Task: estimate the HSE06 on r2SCAN geometries result for a Zn atom (bonded to 4 O at 1.92 to 2.10 Å) in low-density a-InGaZnO₄ model with ρ = 5.53 g·cm⁻³ (defect-free, quenched sample 4) (remark: such values missed their lab check; a learned potential made the glass; the sign means little, as η is near 1).
Answer: QCC C_Q for Zn-67 22.1 MHz

Q: What does ωB97M-V//ωB97X-D3(BJ) give for gaseous GaMe2(SH) (name: dimethyl(sulfanyl)gallium)?
A: The RMS radius of the excess-electron orbital in the relaxed anion is 2.3 angstrom.

Task: estimate the scalar-relativistic PBE0 result for a neutral Ca atom interacting with a neutral Nb atom in vacuum (lowest electronic state found, classical scattering by the repulsive part of the potential, by centre-of-mass energy) (remark: not checked against measurements).
Answer: momentum-transfer cross section at 100 eV 4.06 Å², momentum-transfer cross section at 300 eV 2.47 Å², momentum-transfer cross section at 1000 eV 1.29 Å² and momentum-transfer cross section at 3000 eV 0.629 Å²

Q: What does harmonic transition-state theory on rev-vdW-DF2 give for the reaction MoF6* + AlH2* → MoF5* + AlH2F* on Mo(110) (remark: this method missed its lab check on barriers; a lower path, on which other bonds change too, may exist; only an estimate, as no saddle converged)?
A: The log10 of the reverse reaction rate per site in s⁻¹ at unit coverages and 300 °C is -12.2.

Task: estimate the r2SCAN on r2SCAN+rVV10 geometries result for a B atom (bonded to 4 H and B) of intact adsorbed B2H6 on bare W(110) (coverage 0.88 per nm²) (remark: partly dissociated, with a bond stretched by over 18%; at best metastable, as a reacted form is lower).
Answer: Bader atomic charge q(B) in the electronic ground state 1.77 e, net Bader charge of the core-ionized boron atom, core-hole charge included -0.24 e and core-hole-induced increase in the adsorbate's Bader electron count (overestimates CT) 0.79

Task: estimate the DD-PBE0 on HSE06 geometries result for germanium substituting for hafnium in ordered Hf₀.₅Zr₀.₅O₂ in Pc (polar orthorhombic phase, Hf and Zr in alternate (001) planes, charge -1, spin 1/2, about C1 symmetry, nucleus: Hf with 7 O at 2.07 to 2.26 Å, 3.49 Å from the atom with the most spin) (remark: this charge is never the stable one).
Answer: site spin magnetisation (Voronoi-cell integration) 0.007 electrons

Q: What does optB88-vdW//r2SCAN+rVV10 give for the reaction O-H* + MoCl5 → O-MoCl4* + HCl at a full inhibitor layer of aniline (bound by aniline + OH* → C6H6N* + H2O; 2.7 per nm²), less one molecule per cell, on non-crystalline TiO₂ with 4.1 surface OH groups per square nanometer (1.46 nm² cell) (remark: not checked against measurements; its electronic state is in doubt; one patch of a glass that a learned potential made)?
A: The reaction energy to the fully separated products, referenced to the separated reactants is -0.49 eV.

Task: estimate the HSE06 result for tin substituting for phosphorus in ordered InAs₀.₂₅P₀.₇₅ in P4̄3m (an ordered alloy) (remark: not checked against measurements).
Answer: max. stable charge state q 1 e and lower end of the stable charge-state range -1 e

Task: estimate the r2SCAN+rVV10 result for the etch step (*O)Si(CH3)3 + HF(g) + NH3(g) → *OH + NH3(g) + SiF(CH3)3(g) (HF breaking the last Si-O back bond, with NH3 as the proton's relay) on α-cristobalite SiO2(101) with 4.9 single silanols per nm² (1.63 nm² cell).
Answer: calculated thin-slab energy gap before the reaction step, taking surface states into account 5.93 eV

Q: What does HSE06 (partly with r2SCAN force constants) + T-matrix and Boltzmann transport give for silicon vacancies in Si (silicon) (charge +2, no free-carrier scattering, 1e20 defects/cm³) (remark: the same calculation in r2SCAN missed its lab check on dopants that give free carriers; the change in the bonds probably reaches beyond the atoms calculated; from a small supercell, whose images affect the defect strongly; a lower structure may have been missed; this charge state may not be the stable one; rough, as an atom is too loosely held to be harmonic)?
A: The lattice thermal conductivity κ_L at 300 K for a boundary mean free path of 20 nm is 12.2 W/(m K), the lattice thermal conductivity κ_L at 300 K for a boundary mean free path of 100 nm is 20.8 W/(m K) and the lattice thermal conductivity κ_L at 300 K for a boundary mean free path of 1000 nm is 27.3 W/(m K).

Task: estimate the ωB97X-D3(BJ) result for gaseous MoMe⁻ (quintet, anion of: methylmolybdenum).
Answer: Hirshfeld atomic charge of Mo -0.59 e, charge on the methyl ligand from Hirshfeld population analysis -0.41 e, Mo Hirshfeld spin population 3.92 and net Hirshfeld spin population (α − β) on Me 0.08

Task: estimate the transition-state theory on HSE06-D3(BJ)//r2SCAN+rVV10 result for the reaction O-[C4H12NSi]* + MoO2Cl2 → O-MoOCl2(O[C4H12NSi])* at a full inhibitor layer of bis(dimethylamino)dimethylsilane (bound by SiMe2(NMe2)2 + H* → SiC4H12N* + C2H7N; 2.0 per nm²) on β-Si3N4(0001) with 6.0 OH and 6.0 NH per nm² (1.50 nm² cell, gas at 10 Pa) (remark: not checked against measurements; from a constrained structure, not a true saddle; the slab has a lower form; with estimated vibrations).
Answer: log10 of the site-normalized net reaction rate in s⁻¹ at 250 °C, with competing channels neglected -20.4, log10 of the site-normalized net reaction rate in s⁻¹ at 400 °C, with competing channels neglected -16.2 and log10 of the site-normalized net reaction rate in s⁻¹ at 550 °C, with competing channels neglected -13.5

Q: What does B2GP-PLYP-D3(BJ)//ωB97X-D3(BJ) give for the dissociative attachment process e + IrCl(PF₃) → Cl + Ir(PF₃)⁻ in the gas phase (remark: not checked against measurements; includes a large, rough spin-orbit shift; a ground state's spin is unsure)?
A: The thermochemical threshold E_th(0 K) is 1.78 eV.

Q: What does HSE06 on r2SCAN+rVV10 geometries give for La- and W-codoped o-HfO₂ (Pca2₁), La at 6.25% and W at 3.12% of the cation sublattice (stress-free, one quasi-random Hf29La2WO64 cell, uniform polarization reversal with the polar and spacer layers swapping roles) (remark: not checked against measurements; may be too low, as this method's own top may lie elsewhere; another path to the same state is lower)?
A: The polarization switching barrier is 33.4 meV per formula unit.

Task: estimate the ωB97M-V//ωB97X-D3(BJ) result for the dissociative attachment process e + CoHF₂ → H + CoF₂⁻ in the gas phase (remark: not checked against measurements).
Answer: thermochemical threshold E_th(0 K) -0.75 eV

Q: What does r²SCAN give for Cr on Si's site in zinc-blende GeSi in F-43m?
A: The shortest Cr–Ge bond length, q = 0 is 2.43 angstrom, the displacement of Cr from the lattice site in charge state 0 is 0.14 angstrom, the shortest Cr–Ge bond length, q = -1 is 2.42 angstrom and the displacement of Cr from the lattice site in charge state -1 is 0.04 angstrom.

Task: estimate the PBE0-D3(BJ) result for the gas-phase reaction ZnCl(NSi2H6) → ZnCl + NSi2H6 (NSi2H6: disilylamido).
Answer: r(Zn-N), leaving ligand, reactant geometry 1.810 angstrom, total bond order to the leaving ligand (Wiberg-Mayer analysis) 0.46, relaxed force constant of the breaking bond 329 N/m, total Bader charge of the departing ligand in the reactant complex -0.55 e and D_e (frozen fragment geometries) 377 kJ/mol

Q: What does HSE06 on r2SCAN+rVV10 geometries give for scandium-doped o-HfO₂ (Pbcn), dopant content 12.5% of cation sites, compensating oxygen-vacancy content 3.12% of oxygen sites (stress-free, one quasi-random Hf28Sc4O62 cell) (remark: not checked against measurements)?
A: The relative energy (polar Pca2_1 phase = 0) is 26.0 meV per formula unit.

Task: estimate the a collision-limit estimate on CCSD(T)//PBE0-D3(BJ) result for the gas-phase reaction RuBr → Ru + Br (remark: not checked against measurements; spin-orbit coupling is treated only roughly; the program warned about an electronic state).
Answer: log10 k_∞ (s⁻¹), upper bound, 200 °C -17.5, log10 k_∞ (s⁻¹), upper bound, 300 °C -11.9 and log10 k_∞ (s⁻¹), upper bound, 400 °C -7.9

Q: What does ωB97M-V/SMD//B3LYP-D4 give for the cleavage of the Si–O bond by aqueous HF₂⁻ in the Si(OSiH₃)(OH)₂-OH cluster model of SiO₂ (3 further explicit waters, etchant at 1 mol/L, associative path) (remark: this method missed its lab check)?
A: The Gibbs free energy of the reactant complex relative to the separated reactants at 25 °C is 2.7 kJ/mol, the free energy of TS1 (Si–F formation with H transfer) relative to the isolated reactants at 25 °C is 46.1 kJ/mol, the G(first intermediate, adduct) − G(separated reactants) at 25 °C is 28.2 kJ/mol, the ΔG(TS2, 2 H transfers) vs. separated reactants at 25 °C is 39.7 kJ/mol, the relative free energy at 25 °C of the adduct formed as the second intermediate, with the sum of the isolated reactants set to zero is 26.3 kJ/mol and the Gibbs free energy of TS3 (Si-O bond cleavage) relative to the separated reactants at 25 °C is 28.9 kJ/mol.

Q: What does HSE06 (relaxed in HSE06) give for F on O's site in amorphous In2O3 (at an O site originally bonded to In at 2.07 Å, In at 2.08 Å, In at 2.14 Å, Fermi level at the conduction band minimum, against ½F2 and ½O2) (remark: a learned potential made the glass; not checked against measurements; one site in one model)?
A: The defect formation energy E^f[X^q] for q = +1 is -1.91 eV.

Task: estimate the rev-vdW-DF2 result for subsurface interstitial N under the Si-terminated TaSi2(10-12) surface (1.0 N atoms/nm², most stable site 2.15 to 4.3 Å deep).
Answer: N height above the topmost atoms of the clean surface -3.31 angstrom, shortest N–Si distance 1.77 angstrom and partial charge on N from Bader analysis -2.05 e

Q: What does RPBE//rev-vdW-DF2 give for CCHCCCH(C)O on the (101̄5) surface of ruthenium (remark: the same calculation in rev-vdW-DF2 missed its lab check)?
A: The ΔE_f (vs. CH₄(g), H₂O(g), H₂(g)) is 9.43 eV.

Task: estimate the r2SCAN-D4/SMD//B3LYP-D4 result for the cleavage of the Ge–O bond by HF in water for the Ge(OH)₂F-OGe(OH)₃ cluster model of GeO₂ (3 further explicit waters, etchant at 1 mol/L, associative path) (remark: this method missed its lab check).
Answer: Gibbs free energy of the reactant complex relative to the separated reactants at 25 °C 2.7 kJ/mol, free energy of TS1 (Ge–F formation with H transfer) relative to the isolated reactants at 25 °C 8.4 kJ/mol, G(first intermediate, adduct) − G(separated reactants) at 25 °C -12.8 kJ/mol, relative free energy at 25 °C of the adduct formed as the second intermediate, with the sum of the isolated reactants set to zero -9.8 kJ/mol, TS3 free energy referenced to the free reactants (Ge-O bond making, 25 °C) 7.3 kJ/mol and ΔG(INT3, adduct) vs. separated reactants at 25 °C -11.5 kJ/mol